Computed values

| crystal | space group | system | theory | remark | result |
|---|---|---|---|---|---|
| defect chalcopyrite cadmium indium telluride | - | uniaxially strained by +1.6% along [001] | PBEsol | - | average transverse strain -0.574 % |
| NbP | I41md | -2% biaxial strain in the (001) plane | MACE-MPA-0 (machine-learned potential) | - | energy difference ΔE with respect to the unstrained lattice 16.59 meV atom⁻¹; ⟨σ∥⟩ (tension positive) -8.833 GPa |
| Pd₂GeSi | No. 26 | - | PET-OMAD-S (machine-learned potential) | - | G_Hill 52.47 GPa; E_Hill 140.6 GPa |
| PbZnS₂ | No. 166 | - | PBE | doubtful: the gap is so narrow that the bands may be crossed or inverted | calculated energy band gap 0.13 eV |